With r2SCAN on r2SCAN+rVV10 geometries, we obtain for a B atom (bonded to 3 F, and to As of the surface) of intact adsorbed BF3 on clean GaAs(110) (coverage = 0.74/nm2) a B Bader charge (ground state) of 2.25 e, a B Bader charge (core-hole state, incl. hole charge) of 1.82 e and a Bader electron gain ΔN of the adsorbate in response to core ionization (overestimates the transferred charge) of 0.79.
With DFT-r2SCAN, we obtain for diffusion of interstitial B in HfC in Fm-3m (at the top of the highest barrier on the 3D diffusion pathway, 2 C neighboring B) a B Bader charge of 1.17 e and a volume of the B atom's Bader basin of 4.1 Å^3.
Calculations on a B atom (in B2H6; bonded to 3 H, and to N of the surface) of reacted B2H6 (rearranged) on clean AlN(10-10) (coverage = 1.08/nm2) with r2SCAN on r2SCAN+rVV10 geometries (remark: other products may be lower) yield a B Bader charge (ground state) of 1.91 e, a B Bader charge (core-hole state, incl. hole charge) of 0.34 e and a Bader electron gain ΔN of the adsorbate in response to core ionization (overestimates the transferred charge) of 0.70.
Calculations on interstitial B in Mo in Im-3m (108-site supercell) with DFT-r2SCAN yield a B Bader charge of -1.00 e, a minimum B-Mo distance of 1.99 Å, a number of atoms in the first coordination shell around B of 6, a V_rel of 10 Å^3, a lowest principal component of the defect's elastic dipole of 11.3 eV and a middle eigenvalue of the elastic dipole P_ij of 11.3 eV.
Calculations on a B atom (bonded to 3 F, and to N of the surface) of intact adsorbed BF3 on Si(100)-(2×1), with one NH2 and one H on each dimer, and every NH2 on the same side of the row (coverage 0.85 per nm²) with r2SCAN on r2SCAN+rVV10 geometries yield a B Bader charge (ground state) of 2.43 e, a B Bader charge (core-hole state, incl. hole charge) of 2.15 e and a Bader electron gain ΔN of the adsorbate in response to core ionization (overestimates the transferred charge) of 0.58.